Task: estimate the GGA-PBEsol result for a (110) slab of monoclinic Hf6C5 (C2/m) (t_film = 14.1 Å) (remark: doubtful: it includes the strain energy of another functional's geometry).
Answer: surface energy 3.04 J/m²

Q: What does GGA-PBEsol give for a (100) slab of orthorhombic Mo2W (Fmmm) (t_film = 6.3 Å)?
A: The surface energy is 3.79 J/m².

Task: estimate the RPBE result for the (111) surface of Tl (Im-3m) (16.1 Å film) (remark: doubtful: it includes the strain energy of another functional's geometry).
Answer: surface energy 0.11 J/m²
As measured, Tl (phase not stated) has a mean surface energy of 0.56 J/m² (553 K).

Task: estimate the GGA-PBEsol result for a (100) slab of orthorhombic Ti2CSi (Pmn21) (t_film = 6.0 Å) (remark: doubtful: it includes the strain energy of another functional's geometry).
Answer: surface energy 2.37 J/m²

Q: What does GGA-PBE give for a (11-20) slab of rhombohedral ordered Sc0.5In0.5N (R-3m) (t_film = 6.6 Å)?
A: The surface energy is 1.83 J/m².

Task: estimate the PET-OMat-S (machine-learned potential) result for a (10-10) slab of trigonal MoVAs2 (P-3m1) (t_film = 11.4 Å).
Answer: surface energy 1.09 J/m²

Task: estimate the GGA-PBEsol result for the (11-20) surface of LiSbO3 (R-3) (7.8 Å film).
Answer: surface energy 1.30 J/m²

Task: estimate the GGA-PBE result for a (100) slab of tetragonal PtK2H4 (I4/mmm) (t_film = 5.7 Å) (remark: doubtful: it includes the strain energy of another functional's geometry).
Answer: surface energy 0.25 J/m²

Task: estimate the PET-OMAD-S (machine-learned potential) result for a (110) slab of monoclinic LiAsSe2 (C2/m) (t_film = 5.4 Å).
Answer: surface energy 0.15 J/m²

Q: What does r²SCAN give for a (100) slab of tetragonal ordered Al0.5Ga0.5N (P-4m2) (t_film = 4.7 Å)?
A: The surface energy is 2.35 J/m².

Task: estimate the GGA-PBE result for the (001) surface of rock-salt PbSe (Fm-3m) (15.4 Å film) (remark: doubtful: it includes the strain energy of another functional's geometry).
Answer: surface energy 0.18 J/m²

Task: estimate the RPBE result for a (11-20) slab of trigonal ordered In0.75Al0.25P (P3m1) (t_film = 10.2 Å) (remark: doubtful: it includes the strain energy of another functional's geometry).
Answer: surface energy 0.47 J/m²